Ga2ScAl3N4P2 (Cm) by DFT-r2SCAN -> nearest-neighbor distance averaged over Al atoms 1.902 Å, nearest-neighbor distance averaged over Sc atoms 2.071 Å